Computed values

We ran DFT (PBEsol) on GaInCu2Pd2Hf2 (space group P-4m2, no. 115) and found that its density of states N(E) averaged over approximately EF ± 0.4 eV is 0.382 states/eV per atom.
When the neutral In vacancy (12-fold site) in In5CoHf (space group P4/mmm, no. 123) (28-atom cell, from the pure elements) is calculated with MACE-MPA-0 (machine-learned potential), the ΔEf is 0.45 eV.
We ran PET-MAD-S 1.6 (machine-learned potential) on AgLi3K4Se4 (space group I-42m, no. 121) and found that its shear sound speed (polycrystalline) is 2.145 km s⁻¹ and its elastic-constant Debye temperature TD is 242.6 K.
When the neutral O vacancy in AlWBa2O6 (space group I4/mmm, no. 139) (30-atom cell, from the pure elements) is calculated with HSE06 hybrid DFT (remark: doubtful: it includes the strain energy of another functional's geometry), the ΔEf is 6.10 eV.
When TiTa5Ni2 (space group P-4m2) is calculated with HSE06 hybrid DFT, the elastic-constant Debye temperature TD is 360.1 K.
When the neutral Zn vacancy in AlZn (space group P4/nmm, no. 129) (32-atom cell) is calculated with DFT-LDA (remark: doubtful), the density of states N(E) averaged over approximately EF ± 0.4 eV is 0.361 states/eV per atom.
We ran HSE06 hybrid DFT on the (11-20) surface of Ti2PtCuAl2 (space group P-6m2) (4.3 Å film) and found that its theoretical energy band gap is 0.00 eV.
We ran DFT-LDA on the (11-20) ScKSeTe surface (space group R3m, no. 160) (4.1 Å film) and found that its theoretical minimum direct band gap is 1.940 eV.
When a Cd-for-Tl substitution in CrTl2AgCl6 (space group C2/m, no. 12) (1 in 8) is calculated with r2SCAN meta-GGA, the lattice constant a is 12.10 Å, the lattice constant b is 7.106 Å, the unit cell dimension c is 7.105 Å, the avg. dopant–NN distance (5 neighbors) is 2.673 Å and the change in cell volume per atom is -0.779 %.
When the (11-20) Pt2SrSi surface (space group P6222, no. 180) (10.3 Å film) is calculated with HSE12s, the work function is 3.68 eV.
We ran r2SCAN meta-GGA on a neutral Ti-on-Ir antisite in TiIr2In (space group I4/mmm) (32-atom cell, from the pure elements) and found that its ΔEf is 1.09 eV.
We ran DFT-LDA on CsTcF6 (space group R-3m) (remark: doubtful: the average over energy may be far from the value at the Fermi level itself, and can even change the other way) and found that its density of states N(E) averaged over approximately EF ± 0.4 eV is 1.042 states/eV per atom.
We ran vdW-DF on the (11-20) LaBaNO surface (space group R3m, no. 160) (7.5 Å film) (remark: doubtful: it includes the strain energy of another functional's geometry) and found that its γ_surf is 0.98 J/m^2.
We ran mBEEF on the neutral Ga vacancy (site 1 of 2) in AlGa2N3 (space group Cc, no. 9) (36-atom cell, from the pure elements) (remark: doubtful: it includes the strain energy of another functional's geometry) and found that its ΔEf is 7.00 eV.
When PtTa2Ge2 (space group C2/m, no. 12) is calculated with r2SCAN meta-GGA, the elastic-constant Debye temperature TD is 246.7 K.
When Fe6SiSnGe (space group P-6, no. 174) is calculated with DFT (PBEsol), the average volume per atom is 12.6 A^3/atom.
When ReAgKBrCl5 (space group P1, no. 1) is calculated with r2SCAN meta-GGA, the calculated density is 3.735 g/cc, the ⟨dNN⟩ is 2.505 Å, the lattice constant a is 6.583 Å, the lattice constant b is 6.750 Å, the unit cell dimension c is 6.755 Å and the average Cl nearest-neighbor distance is 2.368 Å.
We ran LDA (VWN) on the (111) surface of L12 TiAl3 (space group Pm-3m) (11.4 Å film) (remark: doubtful: it includes the strain energy of another functional's geometry) and found that its γ_surf is 1.22 J/m^2.
We ran N12 on the (110) ordered Mg0.5Hg0.5Te surface (space group I-42d, no. 122) (9.1 Å film) and found that its γ_surf is 0.16 J/m^2.
When Al2Ga2Co3 (space group R-3m, no. 166) is calculated with HSE06 hybrid DFT (remark: doubtful: it includes the strain energy of another functional's geometry), the heat of formation is -0.18 eV atom⁻¹.
When a neutral Pt-on-Ta antisite in TiTaCo4Pt2 (space group Pmm2) (32-atom cell) is calculated with r2SCAN meta-GGA (remark: doubtful), the avg. 1NN radial relaxation around the defect (+ outward, − inward) is 0.013 Å and the largest displacement magnitude among host-lattice atoms is 0.052 Å.
When PtHf2Se4Te2 (space group Cm, no. 8) is calculated with HSE06+D3, the average volume per atom is 25.7 A^3/atom.
When LaNiGe (space group P4/nmm) is calculated with r2SCAN meta-GGA, the theoretical energy band gap is 0.00 eV.
When Hf3YN4 (space group P63/mmc, no. 194) is calculated with DFT (PBEsol), the density of states N(E) averaged over approximately EF ± 0.4 eV is 0.276 states/eV per atom.